First-principles data

## cubic diamond (C), $\mathrm{Ag_{C}}$, charge 0, spin 3/2, about Td symmetry, nucleus: C with 4 C at 1.49 to 1.56 Å, 2.58 Å from the atom with the most spin, mean of 12 alike
HSE results
¹³C Fermi contact term a: -5.36 MHz
¹³C anisotropic hyperfine parameter b (A∥ = a + 2b): 0.55 MHz
site spin magnetisation (Voronoi-cell integration): 0.005 electrons
s contribution to the site's PAW-sphere spin magnetisation: -0.002 electrons
PAW-sphere p spin population of the atom: -0.008 electrons